Q: What does r2SCAN give for Ta5FeRu4 (P4/mmm)?
A: The wavelength (dip in reflectance) is 630 nm and the reflectance (dip in reflectance) is 51 %.

Q: What does r2SCAN give for NdZnTl (P63/mmc)?
A: The wavelength (dip in reflectance) is 500 nm and the reflectance (dip in reflectance) is 44 %.

Task: estimate the r2SCAN result for Fe6CoAl (P4/mmm).
Answer: wavelength (dip in reflectance) 410 nm and reflectance (dip in reflectance) 51 %

Q: What does r2SCAN give for RuIrO4 (ruthenium iridium oxide) (I41md)?
A: The wavelength (dip in reflectance) is 500 nm and the reflectance (dip in reflectance) is 15 %.